First-principles data

ordered NiSb₀.₅As₀.₅ (P-6m2), (11-20) surface plane, 9.4 Å thick layer by MACE-MPA-0 (machine-learned potential) -> specific surface energy 0.9 J m-2
Ga₃PAs₂ (P3m1), (11-20) surface plane, 3.9 Å thick layer by r2SCAN+D3(BJ) (remark: doubtful: it includes the strain energy of another functional's geometry) -> specific surface energy 0.7 J m-2
SnSi₂N₄ (P2₁/m), (010) surface plane, 6.1 Å thick layer by r2SCAN meta-GGA -> specific surface energy 2.1 J m-2
β-tin Si (I41/amd), (001) surface, 16.5 Å film by revPBE (remark: doubtful: it includes the strain energy of another functional's geometry) -> specific surface energy 1.0 J m-2; vs observed: Si (Fd-3m): surface energy = 1.24 J/m² (single crystal, solid-vapour)
PdPt₄ (C2/m), (100) surface plane, 12.0 Å thick layer by PW91 (remark: doubtful: it includes the strain energy of another functional's geometry) -> specific surface energy 1.9 J m-2
indium(II) selenide (Pnnm), (010) surface plane, 11.1 Å thick layer by PW91 (remark: doubtful: it includes the strain energy of another functional's geometry) -> specific surface energy 0.6 J m-2
Pd₆GeSi₂ (P-62m), (10-10) surface plane, 22.7 Å thick layer by optB88-vdW (remark: doubtful: it includes the strain energy of another functional's geometry) -> specific surface energy 1.6 J m-2
nickel sulphide (Fm-3m), (001) surface plane, 18.6 Å thick layer by DFT-LDA (remark: doubtful: it includes the strain energy of another functional's geometry) -> specific surface energy 0.9 J m-2
LaTeF (P4/nmm), (100) surface plane, 8.5 Å thick layer by PBE+D3(BJ) (remark: doubtful: it includes the strain energy of another functional's geometry) -> specific surface energy 0.8 J m-2
L10 NiCo, (110) surface plane, 3.4 Å thick layer by EAM (force field) -> specific surface energy 3.0 J m-2
SnGeSb₂Te₅ (Cm), (010) surface plane, 6.1 Å thick layer by GGA-PBEsol -> specific surface energy 0.2 J m-2
MnTaGe₄ (C2/m), (100) surface plane, 4.1 Å thick layer by GGA-PBEsol (remark: doubtful: it includes the strain energy of another functional's geometry) -> specific surface energy 1.2 J m-2
ordered Mg₀.₅Zn₀.₅O (P3m1), (11-20) surface plane, 4.9 Å thick layer by PET-OMat-S (machine-learned potential) -> specific surface energy 1.2 J m-2
ordered ZnS₀.₅Se₀.₅ (Cm), (010) surface plane, 9.7 Å thick layer by PET-OMAD-S (machine-learned potential) -> specific surface energy 0.4 J m-2
chalcopyrite AISe, (110) surface plane, 12.9 Å thick layer by r2SCAN+D3(BJ)-ATM -> specific surface energy 0.4 J m-2
cuprite red copper oxide, (111) surface plane, 4.9 Å thick layer by GGA-PBEsol -> specific surface energy 0.9 J m-2
Mg2Pb (Fm-3m), (110) surface, 9.8 Å film by SevenNet-0 (machine-learned potential) -> specific surface energy 0.5 J m-2
titanium monoboride (Pnma), (001) surface plane, 4.6 Å thick layer by PET-OMat-S (machine-learned potential) -> specific surface energy 2.8 J m-2
ordered Cd₀.₂Hg₀.₂Zn₀.₆S (R3m), (11-20) surface plane, 5.9 Å thick layer by GGA-PBE (remark: doubtful: it includes the strain energy of another functional's geometry) -> specific surface energy 0.4 J m-2
ordered Hf₀.₅Zr₀.₅N (P-6m2), (11-20) surface plane, 4.7 Å thick layer by GGA-PBE (remark: doubtful: it includes the strain energy of another functional's geometry) -> specific surface energy 2.5 J m-2
rock-salt yttrium monoarsenide, (001) surface plane, 11.7 Å thick layer by GGA-PBE -> specific surface energy 0.7 J m-2
NiLaBN (P4/nmm), (001) surface plane, 7.5 Å thick layer by PET-OMat-S (machine-learned potential) -> specific surface energy 0.7 J m-2
MnS (Fm-3m), (001) surface, 12.4 Å film by LDA (VWN) (remark: not the ground state; doubtful: it includes the strain energy of another functional's geometry) -> specific surface energy 0.6 J m-2
Ti2InC (P63/mmc), (11-20) surface, 4.7 Å film by GGA-PBE -> specific surface energy 2.1 J m-2